DFT results

## InGa3P4 (P3m1)
ωB97X results
remark: doubtful: the run may have ended in a false, metastable or unconverged electronic or spin state
calculated band gap: 5.98 eV

## Ga5In2Sb7 (R3m, no. 160)
DFT-PBEsol results
E_form: -0.09 eV atom⁻¹

## W3P (Pm-3n, no. 223)
optB88-vdW results
E_form: 0.25 eV atom⁻¹

## PdRuO2 (R-3m, no. 166)
DFT-r2SCAN results
volume: 11.5 Å^3/atom

## Hf2SnS2Se4 (C2, no. 5)
r2SCAN+rVV10 results
volume: 25.1 Å^3/atom

## BiAl2KO6 (R3, no. 146), pressurized to 8 GPa
r2SCAN+D3(BJ) results
calculated band gap: 0.69 eV

## TlCdAsSe (R3m, no. 160)
DFT-r2SCAN results
E_form: -0.32 eV atom⁻¹

## BaInAlGe2 (P3m1)
MACE-MPA-0 (machine-learned potential) results
volume: 27.5 Å^3/atom